Calculations on a sheet of WTe2 (two layers, turned 180°, Te over W) with DFT (LDA) yield an electron affinity of 3.18 eV.
With r2SCAN+rVV10, we obtain for a sheet of WSSe (two layers, parallel, Se over W) (remark: doubtful) an electron affinity of 4.80 eV.
With HSEsol, we obtain for a sheet of MoS₂ (two layers, turned 180°, S over S) an electron affinity of 4.00 eV.
Calculations on a sheet of GaS (two layers, turned 180°, S over Ga) with r2SCAN+D3(BJ) yield an electron affinity of 3.75 eV.
With DFT (LDA), we obtain for a sheet of SnSSe (remark: doubtful) an electron affinity of 5.51 eV.
With r2SCAN+D3(BJ), we obtain for a sheet of SnZnTe2 (two layers, parallel, Te over Zn) (remark: doubtful) an electron affinity of 5.59 eV.
Calculations on a sheet of Ge₂SbScSe₅ with rev-vdW-DF2 (remark: doubtful) yield an electron affinity of 4.33 eV.
With HSE06@PBE, we obtain for a sheet of CdInAlS₄ (two layers, turned 180°, S over S) (remark: doubtful) an electron affinity of 3.86 eV.
With optB88-vdW, we obtain for a sheet of ordered InTe₀.₅Se₀.₅ (two layers, parallel, Se over a hollow) (remark: doubtful) an electron affinity of 3.97 eV.
With DFT (LDA), we obtain for a sheet of MoSe₂ (two layers, parallel, Se over Se) an electron affinity of 4.12 eV.
Calculations on a sheet of CdBr₂ (two layers, turned 180°, Br over Br) with r2SCAN+D3(BJ) yield an electron affinity of 3.77 eV.
With HSE03, we obtain for a sheet of AsSbSe₂Te (two layers, parallel, Se over Se) (remark: doubtful) an electron affinity of 4.67 eV.